Simulation summary

Sr2Ni2S5O in Amm2 by DFT-PBEsol (remark: doubtful: the cell and its end members may not have kept one structure) → mixing enthalpy with respect to P63/mmc SrNiO3 and P63/mmc SrNiS3 33.28 meV per atom